crystal & case & functional & remark & segregation energy from a substitutional site in bulk CoSi (negative if bound) [eV] \\
\hline
Si substituting for Co at the coincidence interface of B20 CoSi(001) with Ti-terminated TiN(111) & antisite replacing Co, d = 1.0 Å from the interface plane, antisite density 1/1.15 nm⁻², coincidence cell 6:15, twist 0°, ε(TiN) = 1.5%, -2.4% & r2SCAN & not checked against measurements; an idealized interface, with no sites tried inside the TiN; r2SCAN probably overstates its magnetism; the host has moments that may be an artifact; the interface was relaxed in a higher electronic state & -1.69 \\
Al substituting for Co at the coincidence interface of B20 CoSi(001) with O-terminated α-quartz SiO2(0001) & substituting for Co 1.8 Å from the interface plane, one solute atom per 1.54 nm², matched at 8:7 surface cells, rotated by 0°, SiO2 strained by 2.9% and 1.8% & r2SCAN & not checked against measurements; an idealized interface, with no sites tried inside the SiO2; the partner has distorted; r2SCAN probably overstates its magnetism; the host has moments that may be an artifact; the interface was relaxed in a higher electronic state & -1.74 \\
Si substituting for Co at the coincidence interface of B20 CoSi(001) with Ti(0001) & substituting for Co 1.1 Å from the interface plane, one antisite atom per 1.15 nm², matched at 6:15 surface cells, rotated by 0°, Ti strained by 3.4% and -0.5% & r2SCAN & not checked against measurements; an idealized interface, with no sites tried inside the Ti; the partner has distorted; r2SCAN probably overstates its magnetism; a lower, rearranged form isn't counted; may not be fully relaxed; the host has moments that may be an artifact; the interface was relaxed in a higher electronic state & -1.53 \\